Calculated properties

Hf6Mo2WPd3 (space group Cmmm)
functional: PBEsol
remark: doubtful: it relaxed to a cell whose proportions differ from the given one's by over 8%
polycrystalline longitudinal sound velocity: 4.310 km s⁻¹
polycrystalline shear wave velocity: 2.155 km s⁻¹
θD from the mean sound velocity: 276.2 K

F6FeNb (space group Fm-3m)
functional: PET-OMat-S (machine-learned potential)
polycrystalline longitudinal sound velocity: 5.670 km s⁻¹
polycrystalline shear wave velocity: 2.678 km s⁻¹
θD from the mean sound velocity: 348.3 K